- SrPtGe<sub>3</sub> (I4mm, no. 107), hole carriers: HSE06 + SOC Seebeck coefficient at 600 K (doping 1e+18 per cm³) -6 μV/K, Seebeck coefficient at 600 K (doping 1e+19 per cm³) -6 μV/K, Seebeck coefficient at 600 K (doping 1e+20 per cm³) -6 μV/K, Seebeck coefficient at 600 K (doping 1e+21 per cm³) -5 μV/K
- MoAlB MAB phase (Cmcm, no. 63), hole carriers: HSE06 + SOC Seebeck coefficient at 600 K (doping 1e+18 per cm³) -18 μV/K, Seebeck coefficient at 600 K (doping 1e+19 per cm³) -18 μV/K, Seebeck coefficient at 600 K (doping 1e+20 per cm³) -18 μV/K, Seebeck coefficient at 600 K (doping 1e+21 per cm³) -17 μV/K
- TiP-type HfP (P63/mmc), electrons: r2SCAN + SOC (remark: The undoped crystal's own electrons and holes change the coefficient by 10 μV/K or more up to 10²¹ per cm³ at 300 K, up to 10²¹ at 600 K and up to 10²¹ at 900 K, and the second set's often at heavier doping and lower temperature too. Those values hang on the overlap, and on giving electrons and holes the same relaxation time. r2SCAN can close a real gap) Seebeck coefficient at 600 K (doping 1e+18 per cm³) -25 μV/K, Seebeck coefficient at 600 K (doping 1e+19 per cm³) -25 μV/K, Seebeck coefficient at 600 K (doping 1e+20 per cm³) -26 μV/K, Seebeck coefficient at 600 K (doping 1e+21 per cm³) -27 μV/K
- Zn<sub>2</sub>PtO<sub>4</sub> (P4<sub>3</sub>22, no. 95), mobile electrons: HSE06 + SOC Seebeck coefficient at 600 K (doping 1e+18 per cm³) -653 μV/K, Seebeck coefficient at 600 K (doping 1e+19 per cm³) -455 μV/K, Seebeck coefficient at 600 K (doping 1e+20 per cm³) -260 μV/K, Seebeck coefficient at 600 K (doping 1e+21 per cm³) -93 μV/K
- rubidium pentahydrogen bis(phosphate) (RbH<sub>5</sub>P<sub>2</sub>O<sub>8</sub>) (C2/c, no. 15), hole carriers: HSE06 + SOC (remark: The holes are so heavy that they may hop rather than move in bands, which the calculation assumes) Seebeck coefficient at 600 K (doping 1e+18 per cm³) 852 μV/K, Seebeck coefficient at 600 K (doping 1e+19 per cm³) 654 μV/K, Seebeck coefficient at 600 K (doping 1e+20 per cm³) 455 μV/K, Seebeck coefficient at 600 K (doping 1e+21 per cm³) 256 μV/K
- CaBi<sub>2</sub> (Cmcm, no. 63), hole carriers: r2SCAN + SOC (remark: The undoped crystal's own electrons and holes change the coefficient by 10 μV/K or more up to 10²¹ per cm³ at 300 K, up to 10²¹ at 600 K and up to 10²¹ at 900 K, and the second set's often at heavier doping and lower temperature too. Those values, of which some even have their sign reversed, hang on the overlap, and on giving electrons and holes the same relaxation time. r2SCAN can close a real gap) Seebeck coefficient at 600 K (doping 1e+18 per cm³) -32 μV/K, Seebeck coefficient at 600 K (doping 1e+19 per cm³) -32 μV/K, Seebeck coefficient at 600 K (doping 1e+20 per cm³) -32 μV/K, Seebeck coefficient at 600 K (doping 1e+21 per cm³) -28 μV/K
- CaBiO<sub>3</sub> (R3, no. 146), hole carriers: HSE06 + SOC Seebeck coefficient at 600 K (doping 1e+18 per cm³) 753 μV/K, Seebeck coefficient at 600 K (doping 1e+19 per cm³) 555 μV/K, Seebeck coefficient at 600 K (doping 1e+20 per cm³) 356 μV/K, Seebeck coefficient at 600 K (doping 1e+21 per cm³) 156 μV/K
- CsLi<sub>2</sub>Cl<sub>3</sub> (Pbcn, no. 60), mobile electrons: r2SCAN + SOC Seebeck coefficient at 600 K (doping 1e+18 per cm³) -473 μV/K, Seebeck coefficient at 600 K (doping 1e+19 per cm³) -278 μV/K, Seebeck coefficient at 600 K (doping 1e+20 per cm³) -111 μV/K
- AgScP<sub>2</sub>Se<sub>6</sub> (P-31c, no. 163), hole carriers: r2SCAN + SOC Seebeck coefficient at 600 K (doping 1e+18 per cm³) 756 μV/K, Seebeck coefficient at 600 K (doping 1e+19 per cm³) 558 μV/K, Seebeck coefficient at 600 K (doping 1e+20 per cm³) 360 μV/K, Seebeck coefficient at 600 K (doping 1e+21 per cm³) 167 μV/K
- MoSb<sub>2</sub>O<sub>6</sub> (P-1, no. 2), hole carriers: HSE06 + SOC Seebeck coefficient at 600 K (doping 1e+18 per cm³) 695 μV/K, Seebeck coefficient at 600 K (doping 1e+19 per cm³) 497 μV/K, Seebeck coefficient at 600 K (doping 1e+20 per cm³) 299 μV/K, Seebeck coefficient at 600 K (doping 1e+21 per cm³) 109 μV/K
- In<sub>3</sub>SiF<sub>7</sub> (Cm, no. 8), mobile electrons: HSE06 + SOC Seebeck coefficient at 600 K (doping 1e+18 per cm³) -608 μV/K, Seebeck coefficient at 600 K (doping 1e+19 per cm³) -410 μV/K, Seebeck coefficient at 600 K (doping 1e+20 per cm³) -217 μV/K, Seebeck coefficient at 600 K (doping 1e+21 per cm³) -69 μV/K
- copper selenophosphate (Cu<sub>3</sub>PSe<sub>4</sub>) (I-42m, no. 121), mobile electrons: HSE06 + SOC Seebeck coefficient at 600 K (doping 1e+18 per cm³) -544 μV/K, Seebeck coefficient at 600 K (doping 1e+19 per cm³) -348 μV/K, Seebeck coefficient at 600 K (doping 1e+20 per cm³) -168 μV/K, Seebeck coefficient at 600 K (doping 1e+21 per cm³) -64 μV/K
- CsPb(CO3)F (P-6m2), holes: HSE06 + SOC Seebeck coefficient at 600 K (doping 1e+18 per cm³) 625 μV/K, Seebeck coefficient at 600 K (doping 1e+19 per cm³) 428 μV/K, Seebeck coefficient at 600 K (doping 1e+20 per cm³) 236 μV/K, Seebeck coefficient at 600 K (doping 1e+21 per cm³) 78 μV/K
- HgCd4O5 (C2/m), holes: r2SCAN + SOC (remark: The undoped crystal's own electrons and holes change the coefficient by 10 μV/K or more up to 10²¹ per cm³ at 300 K, up to 10²¹ at 600 K and up to 10²¹ at 900 K, and the second set's often at heavier doping and lower temperature too. Those values hang on the overlap, and on giving electrons and holes the same relaxation time. r2SCAN can close a real gap) Seebeck coefficient at 600 K (doping 1e+18 per cm³) 30 μV/K, Seebeck coefficient at 600 K (doping 1e+19 per cm³) 33 μV/K, Seebeck coefficient at 600 K (doping 1e+20 per cm³) 54 μV/K, Seebeck coefficient at 600 K (doping 1e+21 per cm³) 126 μV/K
- Mo<sub>2</sub>Sb<sub>2</sub>O<sub>11</sub> (R-3m, no. 166), mobile electrons: r2SCAN + SOC Seebeck coefficient at 600 K (doping 1e+18 per cm³) -642 μV/K, Seebeck coefficient at 600 K (doping 1e+19 per cm³) -444 μV/K, Seebeck coefficient at 600 K (doping 1e+20 per cm³) -252 μV/K, Seebeck coefficient at 600 K (doping 1e+21 per cm³) -112 μV/K
- Cu<sub>2</sub>InGaO<sub>4</sub> (P-3m1, no. 164), mobile electrons: HSE06 + SOC Seebeck coefficient at 600 K (doping 1e+18 per cm³) -480 μV/K, Seebeck coefficient at 600 K (doping 1e+19 per cm³) -285 μV/K, Seebeck coefficient at 600 K (doping 1e+20 per cm³) -115 μV/K
- MgBe<sub>2</sub>N<sub>2</sub> (P-3m1, no. 164), mobile electrons: r2SCAN + SOC Seebeck coefficient at 600 K (doping 1e+18 per cm³) -653 μV/K, Seebeck coefficient at 600 K (doping 1e+19 per cm³) -455 μV/K, Seebeck coefficient at 600 K (doping 1e+20 per cm³) -259 μV/K, Seebeck coefficient at 600 K (doping 1e+21 per cm³) -87 μV/K
- DyAlO3 (Pnma), holes: DFT-HSE06 Seebeck coefficient at 600 K (doping 1e+18 per cm³) 794 μV/K, Seebeck coefficient at 600 K (doping 1e+19 per cm³) 596 μV/K, Seebeck coefficient at 600 K (doping 1e+20 per cm³) 400 μV/K, Seebeck coefficient at 600 K (doping 1e+21 per cm³) 214 μV/K
- Mg(H<sub>2</sub>PO<sub>4</sub>)<sub>2</sub>·4H<sub>2</sub>O (P-1, no. 2), mobile electrons: r2SCAN + SOC Seebeck coefficient at 600 K (doping 1e+18 per cm³) -495 μV/K, Seebeck coefficient at 600 K (doping 1e+19 per cm³) -299 μV/K, Seebeck coefficient at 600 K (doping 1e+20 per cm³) -125 μV/K
- Zn<sub>3</sub>Al<sub>2</sub>SeS<sub>5</sub> (R3, no. 146), mobile electrons: HSE06 + SOC Seebeck coefficient at 600 K (doping 1e+18 per cm³) -397 μV/K, Seebeck coefficient at 600 K (doping 1e+19 per cm³) -208 μV/K, Seebeck coefficient at 600 K (doping 1e+20 per cm³) -88 μV/K
- B1 zinc monoselenide, hole carriers: r2SCAN + SOC (remark: The undoped crystal's own electrons and holes change the coefficient by 10 μV/K or more up to 10²¹ per cm³ at 300 K, up to 10²¹ at 600 K and up to 10²¹ at 900 K, and the second set's often at heavier doping and lower temperature too. Those values hang on the overlap, and on giving electrons and holes the same relaxation time. r2SCAN can close a real gap. HSE06 gives these bands no gap) Seebeck coefficient at 600 K (doping 1e+18 per cm³) 48 μV/K, Seebeck coefficient at 600 K (doping 1e+19 per cm³) 49 μV/K, Seebeck coefficient at 600 K (doping 1e+20 per cm³) 52 μV/K, Seebeck coefficient at 600 K (doping 1e+21 per cm³) 68 μV/K
- alpha-PbO (P4/nmm), electrons: HSE06 + SOC Seebeck coefficient at 600 K (doping 1e+18 per cm³) -508 μV/K, Seebeck coefficient at 600 K (doping 1e+19 per cm³) -312 μV/K, Seebeck coefficient at 600 K (doping 1e+20 per cm³) -134 μV/K
- BaCa2Ti2H14 (I4/mmm), electrons: r2SCAN + SOC Seebeck coefficient at 600 K (doping 1e+18 per cm³) -598 μV/K, Seebeck coefficient at 600 K (doping 1e+19 per cm³) -401 μV/K, Seebeck coefficient at 600 K (doping 1e+20 per cm³) -211 μV/K, Seebeck coefficient at 600 K (doping 1e+21 per cm³) -67 μV/K
- alpha-sodium metathioantimonite, mobile electrons: HSE06 + SOC Seebeck coefficient at 600 K (doping 1e+18 per cm³) -658 μV/K, Seebeck coefficient at 600 K (doping 1e+19 per cm³) -460 μV/K, Seebeck coefficient at 600 K (doping 1e+20 per cm³) -267 μV/K, Seebeck coefficient at 600 K (doping 1e+21 per cm³) -97 μV/K
- Hg4Te2SeS (I-42m), electrons: r2SCAN + SOC (remark: The undoped crystal's own electrons and holes change the coefficient by 10 μV/K or more up to 10¹⁸ per cm³ at 300 K, up to 10¹⁹ at 600 K and up to 10¹⁹ at 900 K, and the second set's often at heavier doping and lower temperature too. Those values hang on the gap, and on giving electrons and holes the same relaxation time. r2SCAN usually makes a gap too narrow. HSE06 gives these bands no gap) Seebeck coefficient at 600 K (doping 1e+18 per cm³) -51 μV/K, Seebeck coefficient at 600 K (doping 1e+19 per cm³) -86 μV/K, Seebeck coefficient at 600 K (doping 1e+20 per cm³) -54 μV/K
- CaHfSiO<sub>5</sub> (C2/c, no. 15), mobile electrons: r2SCAN + SOC Seebeck coefficient at 600 K (doping 1e+18 per cm³) -597 μV/K, Seebeck coefficient at 600 K (doping 1e+19 per cm³) -400 μV/K, Seebeck coefficient at 600 K (doping 1e+20 per cm³) -216 μV/K, Seebeck coefficient at 600 K (doping 1e+21 per cm³) -86 μV/K
- NaBaBi (P-62m, no. 189), mobile electrons: HSE06 + SOC Seebeck coefficient at 600 K (doping 1e+18 per cm³) -270 μV/K, Seebeck coefficient at 600 K (doping 1e+19 per cm³) -118 μV/K, Seebeck coefficient at 600 K (doping 1e+20 per cm³) -89 μV/K
- tricesium bismuthide (Cs<sub>3</sub>Bi) (Fm-3m, no. 225), mobile electrons: r2SCAN + SOC (remark: The undoped crystal's own electrons and holes change the coefficient by 10 μV/K or more up to 10¹⁸ per cm³ at 900 K, and the second set's often at heavier doping and lower temperature too. Those values hang on the gap, and on giving electrons and holes the same relaxation time. r2SCAN usually makes a gap too narrow. HSE06 gives these bands a gap of 0.54 eV) Seebeck coefficient at 600 K (doping 1e+18 per cm³) -354 μV/K, Seebeck coefficient at 600 K (doping 1e+19 per cm³) -176 μV/K, Seebeck coefficient at 600 K (doping 1e+20 per cm³) -95 μV/K
- Y<sub>3</sub>BiO<sub>3</sub> (C2/m, no. 12), hole carriers: HSE06 + SOC Seebeck coefficient at 600 K (doping 1e+18 per cm³) 579 μV/K, Seebeck coefficient at 600 K (doping 1e+19 per cm³) 404 μV/K, Seebeck coefficient at 600 K (doping 1e+20 per cm³) 210 μV/K, Seebeck coefficient at 600 K (doping 1e+21 per cm³) 51 μV/K
- PdGa (P213), electrons: r2SCAN + SOC (remark: The undoped crystal's own electrons and holes change the coefficient by 10 μV/K or more up to 10²¹ per cm³ at 300 K, up to 10²¹ at 600 K and up to 10²¹ at 900 K, and the second set's often at heavier doping and lower temperature too. Those values, of which some even have their sign reversed, hang on the overlap, and on giving electrons and holes the same relaxation time. HSE06 gives these bands no gap) Seebeck coefficient at 600 K (doping 1e+18 per cm³) 16 μV/K, Seebeck coefficient at 600 K (doping 1e+19 per cm³) 16 μV/K, Seebeck coefficient at 600 K (doping 1e+20 per cm³) 16 μV/K, Seebeck coefficient at 600 K (doping 1e+21 per cm³) 13 μV/K
- alpha-SnS (Pnma), holes: r2SCAN + SOC (remark: The undoped crystal's own electrons and holes change the coefficient by 10 μV/K or more up to 10¹⁸ per cm³ at 900 K, and the second set's often at heavier doping and lower temperature too. Those values hang on the gap, and on giving electrons and holes the same relaxation time. r2SCAN usually makes a gap too narrow. HSE06 gives these bands a gap of 1.17 eV) Seebeck coefficient at 600 K (doping 1e+18 per cm³) 600 μV/K, Seebeck coefficient at 600 K (doping 1e+19 per cm³) 403 μV/K, Seebeck coefficient at 600 K (doping 1e+20 per cm³) 213 μV/K, Seebeck coefficient at 600 K (doping 1e+21 per cm³) 69 μV/K
- SrIr<sub>2</sub>Ge<sub>2</sub> (I4/mmm, no. 139), hole carriers: HSE06 + SOC Seebeck coefficient at 600 K (doping 1e+18 per cm³) -1 μV/K, Seebeck coefficient at 600 K (doping 1e+19 per cm³) -1 μV/K, Seebeck coefficient at 600 K (doping 1e+20 per cm³) -1 μV/K, Seebeck coefficient at 600 K (doping 1e+21 per cm³) -1 μV/K